Within DFT-LDA, Hf4IrAu (P4/mmm) (+1% uniaxial deformation along [001]) is found to have a cell volume per atom of 18.6 Å³ per atom. AgRhS2 (R3m) was studied in DFT-LDA (remark: doubtful: it includes the strain energy of another functional's geometry), where its E_f equals -0.39 eV per atom. Sc6Cr2InS3 (C2/m) was studied in HSE (remark: not the ground state), where its magnetic moment per atom equals 0.68 μ_B/atom. Within r²SCAN, WRhO4 (Cmmm) is found to have a density of electronic states g(E) within roughly 0.4 eV on either side of the Fermi level of 0.223 states/eV per atom, an arithmetic mean of the Voigt and Reuss shear moduli of 105.1 GPa, a Hill-averaged Young's modulus of 277.4 GPa, a max. Γ phonon freq. (computed cell) of 768.0 cm^-1, a Poisson's ratio (Voigt–Reuss–Hill average) of 0.320 and a longitudinal sound velocity vl (polycrystalline) of 6.682 km/s. AgCuTl2S4 (I-42m) ((001) plane strained biaxially by +3.6%, remaining dimensions unchanged) was studied in GGA-PBEsol, where its softest optical mode frequency at q = 0 (negative if unstable) equals 48.27 cm^-1. When Cu2ZnSiTe4 (I-42m) is measured, the band gap is 1.47 eV (stannite, 300 K, direct). stannite Cu2ZnSiTe4 was studied in B3LYP, where its computed lowest direct bandgap equals 1.260 eV. Within PET-OMat-S (machine-learned potential), BaLa (P-3m1) is found to have an E_f of 0.11 eV per atom. Pt3S2Se2Te2 (P3m1) was studied in r2SCAN+D3(BJ), where its softest optical mode frequency at q = 0 (negative if unstable) equals 27.63 cm^-1. K2PtS2 (Cmc21) was studied in HSE, where its computed bandgap energy equals 2.41 eV. MgCd2ZnSe4 (R3m) was studied in r2SCAN+D4, where its cell volume per atom equals 26.3 Å³ per atom. Within GGA-PBEsol, aluminium telluride (Al2Te3) (Cc) is found to have a static k value of 11.4. Zr2VC3 (P-3m1) was studied in HSE, where its E_f equals -0.76 eV per atom. TiCu4ZnAl2 (P4/mmm) was studied in r²SCAN, where its cell volume per atom equals 13.1 Å³ per atom. Within HISS, HfZrTiS6 (P3m1) (-0.75% uniaxial deformation along [11-20]) is found to have a computed bandgap energy of 1.50 eV. Within r²SCAN, vanadium mononitride (VN) (P-62m) (remark: without LO-TO splitting) is found to have a top zone-centre optical mode of 737 cm^-1. Mn3Sn (Fm-3m) was studied in HSE (remark: not the ground state; without LO-TO splitting), where its top zone-centre optical mode equals 190 cm^-1.